Relaxed structures from a DFT study of interstitial O in amorphous Ga-Zn oxide (Ga:Zn = 1:2)

They can include metastable forms and reference structures, such as a clean host or a free molecule. Learned potentials proposed many of the starting structures, and made any amorphous part.

A periodic cell (Ga24O85Zn48), relaxed in r2SCAN:
157
Lattice="12.67 0 0 0 12.67 0 0 0 12.67" pbc="T T T"
O 2.003 1.995 0.04
O 10.195 4.692 0.011
O 8.658 9.892 0.124
Zn 3.364 10.699 0.111
O 6.717 11.627 0.228
O 6.686 7.91 0.412
O 11.797 10.342 0.515
Zn 5.842 0.595 0.722
O 4.083 12.353 0.828
Zn 7.118 6.125 0.995
Zn 10.246 9.264 1.016
O 11.927 0.936 1.113
Zn 6.868 9.873 1.072
Ga 10.068 0.681 1.233
Zn 8.83 3.825 1.159
Zn 1.066 6.064 1.27
O 1.116 8.031 1.276
Ga 10.319 6.254 1.362
Zn 4.322 5.758 1.609
O 8.959 2.044 1.727
Zn 12.088 11.719 1.876
O 2.807 10.338 1.974
O 8.747 5.597 2.12
O 2.609 5.263 2.167
O 11.968 5.733 2.223
O 6.188 1.173 2.516
O 10.477 7.979 2.538
Zn 4.416 11.277 2.536
O 10.171 12.015 2.523
O 5.899 6.197 2.621
Ga 2.048 8.883 2.653
O 5.891 9.92 2.76
Ga 7.73 1.901 3.132
Zn 5.573 8.015 3.325
O 3.436 7.914 3.389
O 0.492 11.501 3.361
Zn 12.139 7.399 3.45
Zn 12.099 4.36 3.601
Zn 7.441 5.385 3.617
Zn 4.887 1.595 3.833
Ga 2.779 4.507 3.782
O 7.253 3.471 3.93
Zn 1.958 12.511 3.858
O 3.834 12.514 3.926
Zn 9.476 8.468 4.049
O 0.729 8.753 3.99
O 3.663 2.985 4.138
Ga 9.829 11.978 4.338
O 8.602 0.921 4.418
O 10.662 3.634 4.541
O 1.107 3.995 4.489
O 7.602 8.258 4.463
Zn 6.835 10.14 4.474
O 10.798 10.145 4.714
Ga 12.634 10.332 4.67
O 12.036 6.292 5.125
O 8.463 10.978 5.141
Ga 3.309 7.495 5.156
O 1.278 0.927 5.311
Zn 10.236 1.988 5.285
O 3.085 5.639 5.282
O 8.386 5.591 5.369
O 5.157 7.839 5.356
Zn 2.258 2.489 5.451
O 10.842 0.221 5.619
Zn 10.269 5.162 5.601
O 5.627 1.199 5.795
Zn 7.608 3.778 5.82
Zn 1.007 5.423 5.849
O 5.892 6.635 5.769
O 5.656 10.769 5.848
Zn 4.397 12.183 5.77
Zn 7.589 0.825 6.084
Ga 7.758 7.22 6.109
O 9.664 8.049 6.079
O 0.871 10.868 6.18
Ga 9.461 9.926 6.316
Zn 4.734 5.265 6.561
Zn 11.481 7.434 6.632
O 2.352 7.999 6.588
O 8.821 2.517 6.729
Ga 1.388 12.575 6.819
O 6.02 3.863 6.942
O 3.22 2.81 7.098
Ga 4.969 2.265 7.15
O 3.183 12.439 7.223
Zn 1.539 9.541 7.393
Ga 6.534 10.83 7.422
O 10.683 5.7 7.483
O 7.913 9.566 7.509
Zn 11.138 12.427 7.461
O 7.56 12.382 7.634
O 10.496 10.59 7.672
O 0.987 5.121 7.778
O 12.594 8.388 7.838
O 7.617 6.714 7.93
O 3.753 5.64 8.133
Zn 2.191 6.849 8.093
O 0.229 0.215 8.21
Ga 9.677 2.633 8.379
O 11.482 3.051 8.395
Zn 2.617 3.983 8.434
Ga 11.967 4.808 8.499
Zn 9.38 6.415 8.684
O 5.713 2.014 8.825
Zn 6.763 3.691 8.837
Ga 11.472 9.451 8.794
O 5.419 10.728 8.845
O 10.014 0.849 8.855
Zn 3.704 11.672 8.913
O 2.261 10.278 9.059
Ga 8.587 9.443 9.226
Ga 8.439 12.63 9.215
O 10.069 8.297 9.33
Zn 12.259 1.509 9.539
O 8.612 3.632 9.482
Ga 6.833 6.723 9.639
O 5.937 4.967 10.029
Ga 4.094 5.779 10.002
O 2.474 7.091 10.02
O 5.142 7.375 10.049
O 11.776 5.62 10.14
O 8.856 11.034 10.116
Zn 5.5 9.444 10.189
O 11.924 10.462 10.165
Zn 1.002 11.311 10.158
O 3.038 4.224 10.29
O 7.308 8.662 10.26
Ga 5.627 1.04 10.382
O 4.032 0.112 10.466
O 8.508 6.365 10.498
Zn 2.663 8.97 10.508
O 7.354 0.416 10.619
Zn 0.919 6.407 10.877
Zn 10.869 7.279 10.916
O 0.092 0.103 11.066
O 12.529 2.72 11.095
Zn 8.709 4.587 11.207
O 12.605 7.981 11.335
Zn 11.189 11.565 11.508
Zn 11.784 4.343 11.733
O 4.283 9.311 11.698
Zn 2.01 3.641 11.751
Zn 5.636 3.998 11.833
O 1.735 10.225 11.785
Zn 8.277 8.091 11.906
Ga 8.198 11.595 11.861
O 5.307 2.055 11.969
Zn 3.45 0.933 12.142
Zn 5.025 7.568 12.109
Ga 0.301 1.403 12.346
O 0.879 5.107 12.31
O 9.735 12.571 12.273
O 4.559 5.688 12.386
Ga 0.457 9.171 12.584
O 7.349 4.447 12.664
O 10.042 7.489 12.656

A periodic cell (Ga24O85Zn48), relaxed in HSE06:
157
Lattice="12.67 0 0 0 12.67 0 0 0 12.67" pbc="T T T"
O 2.005 1.988 0.032
O 10.203 4.688 0.002
O 8.665 9.89 0.122
Zn 3.377 10.673 0.109
O 6.737 11.628 0.238
O 6.695 7.9 0.408
O 11.805 10.335 0.528
Zn 5.848 0.589 0.726
O 4.092 12.335 0.818
Zn 7.114 6.113 0.997
Zn 10.251 9.251 1.01
O 11.926 0.94 1.106
Zn 8.839 3.819 1.139
Zn 6.877 9.871 1.074
Ga 10.069 0.686 1.236
Zn 1.067 6.051 1.274
O 1.112 8.023 1.291
Ga 10.319 6.248 1.357
Zn 4.329 5.732 1.618
O 8.965 2.046 1.736
Zn 12.085 11.73 1.885
O 2.826 10.304 1.963
O 8.752 5.589 2.107
O 2.612 5.26 2.178
O 11.963 5.729 2.22
O 6.185 1.201 2.51
O 10.464 7.973 2.541
Zn 4.406 11.269 2.539
O 10.178 12.032 2.531
O 5.904 6.19 2.625
Ga 2.047 8.875 2.659
O 5.896 9.912 2.76
Ga 7.73 1.903 3.134
Zn 5.565 8.009 3.322
O 0.515 11.485 3.348
Zn 12.131 7.402 3.443
O 3.428 7.914 3.403
Zn 12.095 4.346 3.591
Zn 7.463 5.378 3.608
Zn 4.876 1.59 3.831
Ga 2.77 4.505 3.79
O 7.266 3.471 3.933
Zn 1.946 12.54 3.862
O 3.827 12.51 3.924
O 0.725 8.755 3.987
O 3.647 2.982 4.129
Zn 9.479 8.494 4.058
Ga 9.829 11.981 4.341
O 8.586 0.916 4.419
O 1.102 4 4.491
O 7.604 8.258 4.471
Zn 6.83 10.131 4.481
O 10.667 3.642 4.551
O 10.809 10.15 4.715
Ga 12.642 10.337 4.664
O 12.032 6.303 5.125
O 8.475 10.962 5.126
Ga 3.304 7.495 5.163
O 1.274 0.936 5.317
Zn 10.21 1.995 5.281
O 3.081 5.641 5.279
O 5.149 7.827 5.348
O 8.382 5.599 5.37
Zn 2.254 2.497 5.458
O 10.835 0.231 5.608
Zn 10.27 5.178 5.597
O 5.616 1.205 5.8
Zn 7.602 3.788 5.821
Zn 0.993 5.423 5.846
O 5.877 6.683 5.815
Zn 4.395 12.182 5.768
O 5.665 10.779 5.853
Zn 7.576 0.829 6.09
Ga 7.759 7.226 6.104
O 9.663 8.063 6.085
O 0.874 10.874 6.171
Ga 9.459 9.934 6.323
Zn 4.737 5.269 6.556
Zn 11.481 7.445 6.631
O 2.356 7.998 6.595
O 8.813 2.523 6.732
Ga 1.384 12.577 6.817
O 6.011 3.861 6.94
O 3.216 2.801 7.107
Ga 4.963 2.267 7.153
O 3.173 12.431 7.216
Zn 1.537 9.548 7.388
Ga 6.534 10.832 7.426
O 10.688 5.71 7.484
O 7.917 9.58 7.517
Zn 11.128 12.444 7.453
O 7.555 12.381 7.638
O 10.492 10.603 7.67
O 0.979 5.12 7.775
O 12.581 8.416 7.833
O 7.622 6.728 7.925
O 3.754 5.629 8.13
Zn 2.203 6.839 8.092
O 0.217 0.24 8.189
Ga 9.669 2.634 8.38
O 11.467 3.063 8.407
Zn 2.611 3.984 8.435
Ga 11.961 4.814 8.498
Zn 9.383 6.445 8.674
O 9.995 0.852 8.85
O 5.709 2.009 8.822
Zn 6.757 3.681 8.838
Ga 11.462 9.471 8.79
O 5.41 10.715 8.833
Zn 3.702 11.67 8.907
O 2.256 10.28 9.063
Ga 8.583 9.447 9.231
Ga 8.429 12.629 9.218
O 10.07 8.313 9.336
Zn 12.263 1.511 9.538
O 8.603 3.618 9.482
Ga 6.841 6.716 9.631
O 5.939 4.966 10.024
Ga 4.102 5.77 9.988
O 2.481 7.084 10.016
O 5.151 7.36 10.041
O 11.784 5.625 10.136
O 8.84 11.036 10.118
Zn 5.506 9.43 10.172
O 11.912 10.461 10.171
Zn 0.997 11.284 10.19
O 3.043 4.226 10.292
O 7.311 8.655 10.253
Ga 5.622 1.04 10.38
O 4.028 0.124 10.454
O 8.509 6.366 10.486
Zn 2.664 8.966 10.504
O 7.344 0.411 10.616
Zn 0.925 6.41 10.878
Zn 10.884 7.29 10.917
O 0.097 0.102 11.071
O 12.534 2.714 11.098
Zn 8.709 4.592 11.197
O 12.616 7.978 11.353
Zn 11.202 11.567 11.528
Zn 11.796 4.345 11.723
O 4.286 9.297 11.679
Zn 2.013 3.641 11.752
Zn 5.641 3.996 11.833
O 1.736 10.207 11.796
Zn 8.278 8.093 11.905
Ga 8.205 11.594 11.865
O 5.309 2.049 11.965
Zn 3.464 0.93 12.149
Zn 5.042 7.558 12.095
Ga 0.306 1.402 12.344
O 0.886 5.107 12.308
O 9.734 12.569 12.284
O 4.579 5.681 12.403
Ga 0.463 9.163 12.603
O 7.356 4.44 12.655
O 10.044 7.481 12.654

A periodic cell (Ga24O85Zn48, charge -1, net moment 1 μB), relaxed in r2SCAN:
157
Lattice="12.67 0 0 0 12.67 0 0 0 12.67" pbc="T T T"
Ga 0.429 9.064 0.049
O 4.991 5.913 0.052
O 8.662 9.999 0.107
Zn 3.327 10.676 0.1
O 6.688 11.699 0.154
O 6.715 8.021 0.475
O 11.792 10.278 0.601
Zn 5.74 0.606 0.708
O 3.961 12.348 0.846
Zn 6.944 6.077 0.86
Zn 8.769 3.773 0.956
Zn 0.929 6.019 1.113
Zn 10.178 9.292 1.078
Zn 6.9 9.998 1.05
Ga 10.098 0.691 1.226
O 11.943 0.943 1.216
Ga 10.211 6.218 1.228
O 1.049 7.976 1.502
O 8.932 2.041 1.667
Zn 4.271 5.892 1.805
O 3.068 10.027 1.934
Zn 12.107 11.721 1.911
O 8.63 5.555 1.97
O 2.518 5.465 2.15
O 11.846 5.784 2.091
O 6.16 1.109 2.51
Zn 4.395 11.293 2.541
O 10.191 12.027 2.524
O 10.288 7.999 2.595
O 5.922 6.256 2.676
O 5.978 10.03 2.75
Ga 2.173 8.771 2.82
Ga 7.716 1.856 3.073
Zn 5.668 8.116 3.225
Zn 12.097 7.547 3.293
O 0.686 11.417 3.264
Zn 11.925 4.482 3.533
Zn 7.415 5.265 3.479
Ga 2.618 4.527 3.676
O 3.692 8.007 3.681
Zn 4.877 1.649 3.817
O 3.545 2.992 3.887
O 7.15 3.404 3.881
O 3.845 12.526 3.936
Zn 1.97 12.591 3.881
Zn 9.162 8.102 4.088
O 0.794 8.732 4.1
O 0.954 3.956 4.332
O 8.612 0.934 4.375
Zn 6.897 10.299 4.433
Ga 9.942 12.034 4.355
O 10.454 3.792 4.468
O 7.273 8.24 4.577
Ga 0.131 10.392 4.699
O 10.994 10.396 4.799
O 11.946 6.333 4.93
O 8.555 10.966 5.073
Zn 10.201 2.117 5.244
O 2.856 5.617 5.221
O 1.271 0.955 5.336
Zn 2.215 2.534 5.297
O 8.137 5.664 5.302
Ga 3.617 7.346 5.377
O 10.86 0.396 5.625
Zn 10.09 5.32 5.55
O 5.622 1.198 5.742
Zn 0.876 5.455 5.665
Zn 7.517 3.767 5.761
O 5.638 10.703 5.83
Zn 4.427 12.17 5.765
O 5.277 6.669 5.871
O 9.807 8.125 5.922
Zn 7.618 0.895 6.045
Ga 7.073 7.053 6.05
Ga 9.611 9.945 6.232
O 1.129 10.932 6.169
Zn 11.582 7.515 6.468
Zn 4.481 4.975 6.564
O 8.771 2.573 6.673
O 3.315 3.036 6.813
O 2.714 8.043 6.774
O 5.993 3.794 6.936
Ga 1.465 12.656 6.88
Ga 4.922 2.175 7.144
O 3.293 12.655 7.265
O 10.636 5.818 7.364
Zn 1.692 9.541 7.368
Ga 6.584 10.84 7.372
O 8.02 9.671 7.481
Zn 11.17 12.55 7.468
O 0.853 5.252 7.582
O 10.591 10.664 7.634
O 7.467 12.464 7.588
O 0.008 8.437 7.737
O 7.468 6.846 7.834
Zn 2.089 6.778 8.062
O 0.268 0.334 8.223
O 11.434 3.13 8.242
O 3.553 5.385 8.227
Ga 9.663 2.64 8.328
Zn 2.338 3.822 8.28
Ga 11.893 4.884 8.391
Zn 9.311 6.639 8.436
O 9.939 0.859 8.732
Ga 11.541 9.496 8.719
Zn 6.715 3.657 8.803
O 5.436 10.75 8.772
O 5.548 2.031 8.869
Zn 3.729 11.701 8.911
O 2.313 10.297 9.084
Ga 8.397 0.001 9.152
Ga 8.638 9.51 9.198
O 10.114 8.356 9.254
Zn 12.6 1.859 9.44
O 8.546 3.561 9.427
Ga 6.848 6.763 9.609
O 1.428 3.106 9.698
O 6.007 5.059 9.915
Ga 4.143 5.825 9.912
O 2.428 7.048 10
O 5.133 7.423 10.045
O 11.743 5.627 10.064
Zn 5.539 9.497 10.126
O 8.846 11.098 10.085
O 7.343 8.694 10.222
O 11.982 10.353 10.203
O 8.586 6.395 10.314
Zn 1.068 11.223 10.265
Ga 5.582 1.022 10.417
O 4.023 0.038 10.525
Zn 2.702 8.91 10.484
O 7.342 0.466 10.578
Zn 0.855 6.359 10.832
Zn 10.772 7.245 10.877
O 3.683 4.486 11.107
Zn 8.665 4.615 11.056
O 11.843 2.408 11.192
O 0.274 12.56 11.322
Zn 2.051 3.597 11.466
Zn 11.263 11.534 11.534
Zn 11.737 4.242 11.605
O 12.501 7.769 11.613
O 4.325 9.404 11.619
Zn 5.497 4.004 11.772
O 1.739 9.996 11.845
Ga 8.208 11.698 11.823
Zn 8.238 8.216 11.913
O 5.247 2.009 11.995
Zn 3.318 0.923 12.131
Zn 5.05 7.729 12.133
O 0.822 4.968 12.202
Ga 0.19 1.388 12.344
O 9.787 12.569 12.266
O 7.288 4.385 12.491
O 1.886 2.05 12.595
O 10.132 4.735 12.553
O 9.929 7.547 12.633

A periodic cell (Ga24O85Zn48, charge -1, net moment 1 μB), relaxed in HSE06:
157
Lattice="12.67 0 0 0 12.67 0 0 0 12.67" pbc="T T T"
Ga 0.431 9.054 0.059
O 8.664 9.99 0.117
Zn 3.328 10.652 0.098
O 6.699 11.689 0.135
O 6.702 7.985 0.43
O 11.801 10.261 0.626
Zn 5.744 0.585 0.702
O 3.971 12.325 0.837
Zn 6.98 6.092 0.861
Zn 8.775 3.779 0.956
Zn 6.898 9.994 1.044
Zn 0.928 6.001 1.143
Zn 10.181 9.281 1.08
Ga 10.106 0.707 1.235
O 11.943 0.972 1.235
Ga 10.217 6.206 1.224
O 1.047 7.962 1.504
O 8.925 2.045 1.668
Zn 4.256 5.85 1.781
O 3.079 9.992 1.928
Zn 12.116 11.741 1.91
O 8.653 5.548 1.985
O 11.837 5.772 2.099
O 2.512 5.434 2.169
O 6.158 1.125 2.496
Zn 4.381 11.277 2.537
O 10.204 12.05 2.533
O 5.913 6.236 2.615
O 10.282 8.001 2.602
O 5.979 10.009 2.739
Ga 2.167 8.759 2.819
Ga 7.712 1.853 3.073
Zn 5.649 8.097 3.22
Zn 12.083 7.546 3.301
O 0.699 11.414 3.257
Zn 11.919 4.462 3.533
Zn 7.413 5.257 3.467
Ga 2.606 4.507 3.691
O 3.681 7.989 3.686
Zn 4.865 1.63 3.807
O 3.529 2.975 3.887
O 7.148 3.4 3.876
O 3.838 12.512 3.931
Zn 1.96 12.611 3.881
Zn 9.157 8.118 4.095
O 0.792 8.738 4.091
O 0.946 3.95 4.347
O 8.597 0.93 4.377
Zn 6.889 10.28 4.431
Ga 9.947 12.032 4.357
O 10.456 3.792 4.484
O 7.256 8.219 4.565
Ga 0.141 10.4 4.692
O 11.011 10.408 4.809
O 11.944 6.34 4.936
O 8.568 10.934 5.037
O 2.851 5.605 5.224
O 1.268 0.953 5.345
Zn 10.178 2.115 5.251
Zn 2.207 2.53 5.31
O 8.13 5.664 5.293
Ga 3.606 7.332 5.378
Zn 10.093 5.329 5.55
O 10.843 0.397 5.63
O 5.613 1.201 5.745
Zn 0.867 5.454 5.665
Zn 7.512 3.771 5.753
O 5.647 10.711 5.827
Zn 4.423 12.169 5.761
O 5.267 6.659 5.863
O 9.807 8.14 5.922
Ga 7.061 7.042 6.037
Zn 7.61 0.901 6.051
Ga 9.62 9.957 6.23
O 1.134 10.932 6.164
Zn 11.579 7.525 6.472
Zn 4.478 4.971 6.575
O 8.759 2.582 6.681
O 3.317 3.034 6.815
O 2.708 8.029 6.773
O 5.991 3.791 6.934
Ga 1.459 12.65 6.884
Ga 4.921 2.178 7.143
O 3.284 12.649 7.257
O 10.637 5.832 7.365
Zn 1.684 9.536 7.365
Ga 6.589 10.845 7.365
O 8.024 9.683 7.478
Zn 11.17 12.565 7.479
O 0.849 5.27 7.582
O 10.578 10.675 7.636
O 7.473 12.46 7.587
O 12.661 8.465 7.737
O 7.462 6.854 7.818
Zn 2.112 6.762 8.072
O 0.271 0.357 8.222
O 11.415 3.156 8.242
Ga 9.655 2.646 8.334
Zn 2.338 3.823 8.273
O 3.572 5.371 8.257
Ga 11.893 4.901 8.391
Zn 9.311 6.677 8.416
O 9.923 0.87 8.727
Ga 11.535 9.522 8.722
Zn 6.715 3.651 8.796
O 5.435 10.753 8.753
O 5.535 2.033 8.869
Zn 3.723 11.693 8.9
O 2.303 10.298 9.082
Ga 8.395 0.002 9.153
Ga 8.644 9.525 9.189
O 10.117 8.374 9.257
Zn 12.635 1.926 9.415
O 8.537 3.551 9.44
Ga 6.859 6.761 9.592
O 1.449 3.166 9.714
O 6.004 5.055 9.914
Ga 4.162 5.85 9.922
O 2.442 7.037 10.009
O 5.156 7.43 10.021
O 11.74 5.626 10.065
Zn 5.568 9.514 10.114
O 8.834 11.103 10.086
O 7.357 8.696 10.206
O 11.966 10.409 10.185
O 8.585 6.398 10.29
Zn 1.069 11.21 10.296
Ga 5.579 0.997 10.401
O 4.014 0.04 10.51
Zn 2.706 8.912 10.47
O 7.338 0.464 10.568
Zn 0.845 6.372 10.838
Zn 10.777 7.247 10.875
Zn 8.683 4.631 11.052
O 11.875 2.382 11.204
O 3.726 4.587 11.236
Zn 2.031 3.621 11.505
O 0.35 12.498 11.47
Zn 11.747 4.221 11.595
O 12.5 7.802 11.583
O 4.332 9.418 11.582
Zn 11.3 11.543 11.585
Zn 5.576 3.931 11.735
O 1.746 9.958 11.85
Ga 8.226 11.692 11.828
Zn 8.246 8.23 11.902
O 5.26 1.987 11.975
Zn 3.318 0.908 12.134
Zn 5.051 7.743 12.096
O 0.81 4.994 12.211
O 9.793 12.564 12.287
Ga 0.219 1.392 12.367
O 7.293 4.433 12.501
O 10.135 4.725 12.546
O 1.913 2.06 12.622
O 4.812 5.919 12.642
O 9.926 7.53 12.633

A periodic cell (Ga24O85Zn48, charge -2), relaxed in r2SCAN:
157
Lattice="12.67 0 0 0 12.67 0 0 0 12.67" pbc="T T T"
O 4.945 5.914 0.068
Ga 0.424 9.035 0.054
O 8.686 9.99 0.096
Zn 3.317 10.676 0.1
O 6.704 11.686 0.163
O 6.719 8.027 0.479
O 11.8 10.253 0.627
Zn 5.748 0.584 0.719
Zn 6.898 6.065 0.849
O 3.956 12.342 0.85
Zn 8.723 3.758 0.935
Zn 6.892 9.974 1.036
Zn 0.927 5.983 1.124
Zn 10.177 9.271 1.087
Ga 10.108 0.704 1.228
O 11.949 0.975 1.223
Ga 10.209 6.162 1.206
O 1.041 7.948 1.508
O 8.918 2.033 1.664
Zn 4.259 5.919 1.812
O 3.038 10.038 1.939
Zn 12.124 11.739 1.889
O 8.629 5.532 1.963
O 11.837 5.763 2.092
O 2.509 5.459 2.174
O 6.158 1.086 2.53
Zn 4.388 11.283 2.542
O 10.207 12.042 2.529
O 10.299 8.009 2.607
O 5.923 6.249 2.707
Ga 2.174 8.757 2.816
O 5.976 10.03 2.755
Ga 7.714 1.851 3.077
Zn 5.696 8.11 3.211
Zn 12.098 7.55 3.282
O 0.669 11.449 3.279
Zn 7.432 5.273 3.477
Zn 11.927 4.496 3.562
Ga 2.638 4.514 3.688
O 3.701 8.007 3.665
Zn 4.873 1.631 3.83
O 3.541 2.971 3.929
O 7.146 3.404 3.872
O 3.838 12.511 3.947
Zn 1.966 12.603 3.904
Zn 9.193 8.105 4.101
O 0.796 8.743 4.093
O 8.612 0.93 4.378
O 0.968 3.967 4.355
Zn 6.904 10.3 4.431
Ga 9.948 12.035 4.358
O 10.459 3.789 4.491
O 7.305 8.252 4.577
Ga 0.129 10.396 4.697
O 10.993 10.396 4.801
O 11.952 6.345 4.914
O 8.559 10.97 5.08
O 2.905 5.623 5.214
Zn 10.202 2.115 5.262
O 8.155 5.661 5.308
O 1.269 0.968 5.359
Zn 2.199 2.559 5.353
Ga 3.647 7.365 5.371
O 10.86 0.393 5.638
Zn 10.107 5.301 5.6
Zn 0.908 5.509 5.639
Zn 7.509 3.772 5.748
O 5.612 1.191 5.754
O 5.642 10.699 5.831
Zn 4.421 12.16 5.777
O 5.312 6.713 5.874
O 9.823 8.121 5.94
Zn 7.61 0.885 6.046
Ga 7.116 7.072 6.054
Ga 9.617 9.942 6.236
O 1.116 10.942 6.173
Zn 11.595 7.48 6.504
Zn 4.517 5.012 6.551
O 8.737 2.56 6.66
O 2.728 8.079 6.748
O 3.298 3.011 6.878
O 5.984 3.796 6.923
Ga 1.457 12.658 6.896
Ga 4.923 2.181 7.154
O 3.283 12.628 7.275
O 10.693 5.797 7.391
Zn 1.693 9.557 7.374
Ga 6.584 10.831 7.376
O 0.865 5.364 7.534
O 8.021 9.665 7.479
Zn 11.165 12.551 7.486
O 10.586 10.668 7.638
O 7.461 12.456 7.591
O 0.015 8.462 7.738
O 7.516 6.856 7.834
O 11.392 3.125 8.129
Zn 2.123 6.825 8.066
O 0.268 0.344 8.246
O 3.591 5.451 8.182
Ga 9.636 2.646 8.306
Zn 2.377 3.899 8.317
Ga 12.002 4.824 8.426
Zn 9.355 6.595 8.457
O 9.92 0.867 8.725
Ga 11.543 9.503 8.726
Zn 6.706 3.666 8.805
O 5.436 10.731 8.775
O 5.582 2.019 8.865
Zn 3.734 11.687 8.926
O 2.318 10.285 9.101
Ga 8.387 0 9.159
Ga 8.646 9.502 9.194
O 10.124 8.358 9.252
Zn 12.553 1.93 9.364
O 8.543 3.572 9.414
O 1.114 3.449 9.57
Ga 6.864 6.789 9.6
O 6.055 5.097 9.884
Ga 4.174 5.792 9.907
O 2.424 7.028 10.011
O 5.129 7.427 10.039
O 11.71 5.61 10.067
Zn 5.541 9.483 10.137
O 8.836 11.095 10.08
O 7.351 8.69 10.223
O 11.977 10.401 10.186
O 8.61 6.403 10.325
Zn 1.084 11.206 10.3
Ga 5.586 1.032 10.432
O 4.019 0.055 10.515
Zn 2.718 8.878 10.497
O 7.345 0.466 10.59
Zn 0.829 6.348 10.819
O 3.711 4.308 10.868
Zn 10.75 7.216 10.878
Zn 8.626 4.614 11.053
O 11.811 2.345 11.164
Zn 2.007 3.643 11.355
O 0.346 12.456 11.495
Zn 11.729 4.196 11.574
O 12.486 7.789 11.571
O 4.337 9.407 11.634
Zn 11.284 11.513 11.584
Zn 5.42 4.01 11.794
Ga 8.225 11.681 11.832
Zn 8.241 8.199 11.927
O 1.749 9.944 11.854
O 5.25 1.978 12.028
Zn 3.332 0.948 12.144
Zn 5.029 7.709 12.145
O 0.792 4.97 12.203
Ga 0.195 1.386 12.325
O 9.8 12.562 12.275
O 1.883 2.088 12.492
O 7.256 4.371 12.474
O 10.123 4.694 12.542
O 9.936 7.522 12.649

A periodic cell (Ga24O85Zn48, charge -2), relaxed in HSE06:
157
Lattice="12.67 0 0 0 12.67 0 0 0 12.67" pbc="T T T"
O 4.952 5.909 0.069
Ga 0.431 9.026 0.062
O 8.697 9.986 0.094
Zn 3.327 10.646 0.108
O 6.725 11.684 0.167
O 6.733 8.021 0.464
O 11.811 10.242 0.637
Zn 5.757 0.576 0.717
Zn 6.899 6.062 0.85
O 3.97 12.323 0.842
Zn 8.725 3.751 0.919
Zn 6.905 9.969 1.036
Zn 0.932 5.968 1.139
Zn 10.185 9.258 1.084
Ga 10.113 0.71 1.236
O 11.95 0.982 1.227
Ga 10.21 6.14 1.187
O 1.054 7.937 1.504
O 8.923 2.035 1.671
Zn 4.27 5.89 1.806
O 3.043 10.022 1.945
Zn 12.126 11.744 1.894
O 8.636 5.525 1.951
O 11.829 5.76 2.091
O 2.521 5.437 2.177
O 6.158 1.107 2.521
Zn 4.383 11.274 2.544
O 10.216 12.057 2.536
O 10.292 8.024 2.619
O 5.926 6.247 2.705
Ga 2.169 8.75 2.817
O 5.983 10.022 2.752
Ga 7.714 1.85 3.077
Zn 5.685 8.105 3.223
Zn 12.081 7.547 3.288
O 0.68 11.446 3.273
Zn 7.442 5.269 3.467
Zn 11.925 4.486 3.558
Ga 2.629 4.503 3.691
O 3.69 8.004 3.676
Zn 4.864 1.622 3.823
O 3.529 2.963 3.924
O 7.157 3.404 3.867
O 3.834 12.506 3.943
Zn 1.958 12.621 3.897
Zn 9.186 8.139 4.111
O 0.787 8.748 4.079
O 8.598 0.924 4.38
O 0.964 3.966 4.356
Zn 6.895 10.295 4.44
Ga 9.952 12.034 4.36
O 10.462 3.795 4.497
O 7.293 8.25 4.583
Ga 0.137 10.402 4.691
O 11.007 10.411 4.814
O 11.954 6.347 4.921
O 8.572 10.948 5.056
O 2.9 5.614 5.21
Zn 10.176 2.118 5.255
O 8.148 5.667 5.304
O 1.271 0.967 5.359
Zn 2.197 2.558 5.357
Ga 3.633 7.357 5.373
O 10.847 0.402 5.632
Zn 10.107 5.316 5.591
Zn 0.903 5.498 5.644
Zn 7.502 3.779 5.742
O 5.603 1.198 5.757
O 5.648 10.714 5.838
Zn 4.416 12.165 5.775
O 5.299 6.715 5.873
O 9.827 8.141 5.943
Ga 7.1 7.067 6.045
Zn 7.6 0.892 6.053
Ga 9.622 9.956 6.242
O 1.121 10.94 6.166
Zn 11.592 7.492 6.502
Zn 4.511 5.014 6.554
O 8.729 2.569 6.661
O 2.71 8.066 6.744
O 3.293 3 6.885
O 5.977 3.798 6.916
Ga 1.452 12.654 6.891
Ga 4.922 2.189 7.153
O 3.271 12.616 7.27
O 10.68 5.814 7.388
Zn 1.688 9.557 7.376
Ga 6.583 10.837 7.382
O 0.854 5.361 7.541
O 8.026 9.687 7.484
Zn 11.156 12.566 7.482
O 10.581 10.68 7.643
O 7.459 12.457 7.596
O 0 8.484 7.738
O 7.505 6.878 7.822
O 11.379 3.145 8.145
Zn 2.127 6.812 8.071
O 0.26 0.359 8.226
O 3.591 5.445 8.188
Ga 9.629 2.651 8.305
Zn 2.383 3.893 8.328
Ga 11.978 4.846 8.415
Zn 9.344 6.634 8.444
O 9.903 0.876 8.719
Ga 11.535 9.52 8.727
Zn 6.7 3.664 8.802
O 5.43 10.724 8.768
O 5.579 2.019 8.86
Zn 3.731 11.686 8.923
O 2.315 10.285 9.104
Ga 8.378 0.007 9.163
Ga 8.643 9.516 9.196
O 10.12 8.376 9.26
Zn 12.558 1.943 9.358
O 8.536 3.568 9.41
O 1.145 3.421 9.588
Ga 6.863 6.791 9.586
O 6.056 5.103 9.87
Ga 4.18 5.789 9.906
O 2.427 7.023 10.011
O 5.135 7.421 10.035
O 11.716 5.61 10.065
Zn 5.548 9.482 10.132
O 8.824 11.104 10.083
O 7.354 8.693 10.214
O 11.966 10.414 10.185
O 8.602 6.412 10.312
Zn 1.079 11.181 10.326
Ga 5.581 1.037 10.428
O 4.017 0.069 10.503
Zn 2.722 8.876 10.492
O 7.336 0.467 10.588
Zn 0.833 6.345 10.828
O 3.716 4.319 10.874
Zn 10.765 7.221 10.876
Zn 8.618 4.624 11.04
O 11.829 2.334 11.172
Zn 2.019 3.635 11.372
O 0.365 12.445 11.529
Zn 11.742 4.187 11.567
O 12.495 7.793 11.57
O 4.34 9.394 11.624
Zn 11.3 11.516 11.606
Zn 5.42 4.006 11.802
Ga 8.237 11.68 11.837
Zn 8.251 8.204 11.917
O 1.753 9.928 11.861
O 5.253 1.972 12.026
Zn 5.056 7.701 12.128
Zn 3.343 0.941 12.153
O 0.798 4.97 12.207
Ga 0.207 1.382 12.334
O 9.803 12.562 12.289
O 1.891 2.08 12.511
O 7.261 4.37 12.466
O 10.128 4.683 12.53
O 9.943 7.51 12.647
